Calculated properties

crystal, space group, case, method, remark, result
monoclinic Ca₅Ag, No. 12, "Va(Ag)⁰, supercell of 36 atoms, under calcium-rich conditions", HSE06 hybrid DFT, doubtful: it includes the strain energy of another functional's geometry, defect formation energy 0.42 eV
rhombohedral Ni₆ZnGa₈, No. 148, "(0001) facet, film thickness 9.7 Å", DFT (PBEsol), -, surface energy 1.56 J/m²
tetragonal Pb₅SSe₄, No. 87, -, rSCAN, -, mean electron mass 0.15 electron masses
hexagonal Fr₂RbSb, No. 194, -, PET-MAD-S 1.6 (machine-learned potential), -, lowest optical phonon at the zone centre (negative if imaginary) 23.07 cm⁻¹
monoclinic MgSc₂CSb, No. 10, "Cl(C), 1 out of 6", r2SCAN meta-GGA, -, density of states within about 0.4 eV of the Fermi level 0.579 states/eV per atom
D03 WTa₃, -, -, DFT (PBEsol), -, volume 17.1 Å³ per atom
ZrInAl2, I-4m2, "(100) surface, 8.0 Å film", HSE06 hybrid DFT, doubtful, density of states within about 0.2 eV of the Fermi level 0.377 states/eV per atom
orthorhombic CaY₂Au₂CuIn₃, No. 38, "(1 1 0) facet, film thickness 7.1 Å", r²SCAN+SOC, -, work function 3.29 eV
hexagonal CrRh₅, No. 189, "(10-10) facet, film thickness 12.0 Å", HSE06 hybrid DFT, doubtful: it includes the strain energy of another functional's geometry, surface energy 2.70 J/m²
tetragonal Mg₂Sc₂Pd₃Pt₉, No. 139, -, MS1, -, density of states within about 0.4 eV of the Fermi level 0.740 states/eV per atom
orthorhombic Ti₃Rh₂Cu₂Al, No. 25, -, DFT-LDA, -, density of states within about 0.4 eV of the Fermi level 0.903 states/eV per atom
Pt₄Ni₅, -, "slab model of the (100) surface, around 8 Å thick, {110} surface in the parent cubic setting, substitutional Co on the outermost Ni sites", optPBE-vdW, -, work function 4.95 eV